Simulation summary

| crystal | symmetry | case | theory | remark | result |
|---|---|---|---|---|---|
| MgIr2Sn2 | P4/nmm | - | OFR2 | - | energy difference ΔE with respect to the P-3m1 phase 211.4 meV per atom |
| C6H11F6N2P | P2_1/c, no. 14 | pressure: 2 GPa | r²SCAN+D3(BJ) | doubtful: two programs disagree under rVV10 | hole effective mass m_h* harmonically averaged over directions 6.350 m0 |
| Cu3AgIn5 | I-4m2, no. 119 | applied [001]–[100] shear of +4.5% | r2SCAN | - | electronic DOS in a window of about ±0.2 eV centered on the Fermi energy 0.310 states/eV per atom; E(ε) − E(0) 3.393 meV per atom; shearing stress (τ) 1.173 GPa |
| NaSr3Ta2O9 | P-3m1, no. 164 | - | HSE06 | - | electronic DOS in a window of about ±0.4 eV centered on the Fermi energy 0.427 states/eV per atom |
| ScBi2Se4 | R-3m, no. 166 | - | optB88-vdW | - | electronic DOS in a window of about ±0.2 eV centered on the Fermi energy 0.458 states/eV per atom; elastic stiffness c11 73.58 GPa; elastic stiffness c12 27.18 GPa; elastic stiffness c13 26.63 GPa; elastic stiffness c33 70.74 GPa; elastic stiffness c44 0.83 GPa |
| C10H4F3NO2S | P2_1/c, no. 14 | pressure: 4 GPa | LAK | - | calculated E_g 2.93 eV |
| C8H8BrNSe2 | P2_1, no. 4 | - | LDA | - | calculated smallest direct gap 1.506 eV |
| TaNbW2Si4C8 | Cm | - | PET-OMAD-S (machine-learned potential) | - | lowest Γ-point phonon frequency excluding acoustic modes (imaginary reported as negative) 80.96 cm⁻¹ |
| Li2RhGa | F-43m, no. 216 | (001) plane strained biaxially by -2.4% | PBEsol | - | lowest Γ-point phonon frequency excluding acoustic modes (imaginary reported as negative) 182.6 cm⁻¹ |
| SmAsO4 | I41/a | +1.6% biaxial strain in the (001) plane | r²SCAN-L | - | largest on-site spin moment 4.909 μ_B |
| SrPdS2O | Cmcm, no. 63 | - | PET-OMat-S (machine-learned potential) | without LO-TO splitting | top zone-centre optical mode 489 cm⁻¹ |
| rhombohedral NiLa2MnO6 | - | - | PBEsol | - | arithmetic mean of the Voigt and Reuss shear moduli 61.10 GPa; modulus of elasticity (Hill average) 165.2 GPa; elastic stiffness c11 263.3 GPa; elastic stiffness c12 161.3 GPa; elastic stiffness c13 131.1 GPa; elastic stiffness c33 297.9 GPa |
| RbAlAsH | P6_3mc, no. 186 | - | vdW-DF3-opt1 | - | arithmetic mean of the Voigt and Reuss shear moduli 24.05 GPa; modulus of elasticity (Hill average) 59.30 GPa; elastic stiffness c11 78.91 GPa; elastic stiffness c12 30.59 GPa; elastic stiffness c13 17.81 GPa |
| Mg2CdZnTe4 | Cm, no. 8 | uniaxial strain ∥ [001]: -0.5% | PBEsol | - | V/N 32.1 Å³ per atom |
| AuSnSb | F-43m, no. 216 | - | optB88-vdW | doubtful | electronic DOS in a window of about ±0.2 eV centered on the Fermi energy 0.373 states/eV per atom |
| PtAg3Cu4 | Pmm2 | +1.5% biaxial strain in the (010) plane, other dimensions held | AM05 | - | calculated E_g 0.00 eV |